First-principles data

According to PBEsol, Si: the Si(001) surface with 1 B, 4 P and 1 H added, structure 01337e has a relative energy (starting structure = 0) of -0.52 eV.